Calculated properties

compound & symmetry & case & functional & remark & result \\
\hline
CuLa3SiSe7 & P6_3 & lanthanum on the copper site (LaCu), in the growth regime where the defect forms most readily & r2SCAN+rVV10 with HSE06 band edges & further charges may be stable & ΔH_f (E_F = E_VBM + E_g/2) 2.23 eV \\
ZrTiN2 & P4/mmm & dilute Al solute & r²SCAN & it replaces Zr; with a chemical potential of -2.88 eV for the replaced atom & heat of solution with respect to the pure elemental solute -1.18 eV \\